DFT-r2SCAN predicts that Ru₂Zr₂Sc (Cmcm) (remark: metallic, and in good metals electrons carry most of the heat) has a bulk over shear modulus of 1.94, a longitudinal sound speed of 5.53 km/s, a transverse sound speed of 3.05 km/s, a mean sound speed of 3.40 km/s, a Debye temperature of 385 K and a minimum lattice thermal conductivity of 0.93 W/(m K).